Within vdW-DF-C09, Mg2Pb3SSe4 [R3m] (remark: doubtful: it includes the strain energy of another functional's geometry) is found to have an energy of formation of -0.70 eV/atom. Within rev-vdW-DF2, Hf2TiSe3Te3 [Cm] is found to have an energy of formation of -1.06 eV/atom. Be3HgTe4 [P-43m] was studied in SevenNet-0 (machine-learned potential), where its energy of formation equals -0.31 eV/atom. C2H4N4 [P2_1/c] was studied in r2SCAN+rVV10 (remark: doubtful: it includes the strain energy of another functional's geometry), where its energy of formation equals -0.09 eV/atom. Within TM, MgCd2ZnSe4 [P1] (remark: doubtful: it includes the strain energy of another functional's geometry) is found to have an energy of formation of -0.72 eV/atom. LiCu2InTiSe4 [P-42m] was studied in vdW-DF-cx (remark: doubtful: it includes the strain energy of another functional's geometry), where its energy of formation equals -0.57 eV/atom. Pt12CoNi2 [I4/m] was studied in r2SCAN meta-GGA (remark: doubtful: it includes the strain energy of another functional's geometry), where its energy of formation equals -0.06 eV/atom. Within DFT (PBEsol), Ti4GeC2Se [P-6m2] is found to have an energy of formation of -1.02 eV/atom. Within AM05, La4ScSbSe2 [P2/m] (remark: doubtful: it includes the strain energy of another functional's geometry) is found to have an energy of formation of -1.05 eV/atom. In4N2PAs [P3m1] was studied in revTPSS (remark: doubtful: it includes the strain energy of another functional's geometry), where its energy of formation equals 0.17 eV/atom. Sr2PtAg [R3m] was studied in optB86b-vdW (remark: doubtful: it includes the strain energy of another functional's geometry), where its energy of formation equals -0.43 eV/atom. Within HSE06 hybrid DFT, LaPtPO [P4/nmm] (remark: doubtful: it includes the strain energy of another functional's geometry) is found to have an energy of formation of -2.07 eV/atom. Within rVV10, BiTaS4 [P2/m] is found to have an energy of formation of -0.76 eV/atom. Within MS2, Li3BiTe4 [I4/mmm] (remark: doubtful: it includes the strain energy of another functional's geometry) is found to have an energy of formation of -0.48 eV/atom. Within r2SCAN meta-GGA, Na2ThAs2 [P-3m1] is found to have an energy of formation of -1.06 eV/atom. Within RPA@r2SCAN, In2Zn2O5 [P-3m1] is found to have an energy of formation of -1.60 eV/atom. Within DFT (PBEsol), In2BiP [P-4m2] is found to have an energy of formation of 0.01 eV/atom. Within rev-vdW-DF2, PdGeO3 [C2/m] is found to have an energy of formation of -1.17 eV/atom. CaRu2BPb2 [P4/mmm] was studied in LAK, where its energy of formation equals -0.03 eV/atom. K2CAs2 [C2/m] was studied in DFT (PBEsol), where its energy of formation equals 0.09 eV/atom. Within PBE+U, CuFeF4 [Pbcn] is found to have an energy of formation of -2.18 eV/atom. Cu3AuSn6 [R-3m] was studied in HSE06 hybrid DFT, where its energy of formation equals 0.00 eV/atom. Within RPA@r2SCAN, Co2Ga2Sn [P-3m1] (remark: doubtful: it includes the strain energy of another functional's geometry) is found to have an energy of formation of -0.11 eV/atom. Co4CuIn3 [P3m1] was studied in DFT (PBEsol), where its energy of formation equals 0.40 eV/atom.